B4Ru6YZr in Pmmm by DFT (r2SCAN) -> plasma frequency 4.21 eV, rms Fermi velocity 3.43 ×10⁵ m/s, resistivity times mean free path 11.2 ×10⁻¹⁶ Ω m², lowest plasma frequency 3.33 eV, highest plasma frequency 5.56 eV, resistivity times mean free path along best axis 7.08 ×10⁻¹⁶ Ω m²
AlC2Ta2Zr in P63/mmc by DFT (r2SCAN) -> plasma frequency 3.86 eV, rms Fermi velocity 5.86 ×10⁵ m/s, resistivity times mean free path 19.6 ×10⁻¹⁶ Ω m², lowest plasma frequency 2.29 eV, highest plasma frequency 4.44 eV, resistivity times mean free path along best axis 15.0 ×10⁻¹⁶ Ω m²
Ba2InSe4 in P21/m by r2SCAN+rVV10 -> plasma frequency 2.97 eV, rms Fermi velocity 12.1 ×10⁵ m/s, resistivity times mean free path 67.2 ×10⁻¹⁶ Ω m², lowest plasma frequency 0.11 eV, highest plasma frequency 5.14 eV, resistivity times mean free path along best axis 22.4 ×10⁻¹⁶ Ω m²
MoNbV2 in P4/mmm by DFT (r2SCAN) -> plasma frequency 5.96 eV, rms Fermi velocity 4.29 ×10⁵ m/s, resistivity times mean free path 6.46 ×10⁻¹⁶ Ω m², lowest plasma frequency 4.91 eV, highest plasma frequency 6.43 eV, resistivity times mean free path along best axis 5.46 ×10⁻¹⁶ Ω m²
BLa2Pt6Sb in Cm by DFT (r2SCAN) -> plasma frequency 3.38 eV, rms Fermi velocity 4.67 ×10⁵ m/s, resistivity times mean free path 21.7 ×10⁻¹⁶ Ω m², lowest plasma frequency 2.77 eV, highest plasma frequency 4.18 eV, resistivity times mean free path along best axis 15.6 ×10⁻¹⁶ Ω m²
Mo4SnGeC2 in P-6m2 by DFT (r2SCAN) -> plasma frequency 4.46 eV, rms Fermi velocity 4.37 ×10⁵ m/s, resistivity times mean free path 11.2 ×10⁻¹⁶ Ω m², lowest plasma frequency 3.36 eV, highest plasma frequency 4.92 eV, resistivity times mean free path along best axis 9.12 ×10⁻¹⁶ Ω m²
Au6GeSn12 in R-3 by DFT (r2SCAN) -> plasma frequency 3.75 eV, rms Fermi velocity 6.55 ×10⁵ m/s, resistivity times mean free path 24.5 ×10⁻¹⁶ Ω m², lowest plasma frequency 3.63 eV, highest plasma frequency 3.99 eV, resistivity times mean free path along best axis 22.0 ×10⁻¹⁶ Ω m²
FeIr3Si4Zr2 in P-4m2 by DFT (r2SCAN) -> plasma frequency 2.72 eV, rms Fermi velocity 3.28 ×10⁵ m/s, resistivity times mean free path 23.9 ×10⁻¹⁶ Ω m², lowest plasma frequency 1.83 eV, highest plasma frequency 3.07 eV, resistivity times mean free path along best axis 19.2 ×10⁻¹⁶ Ω m²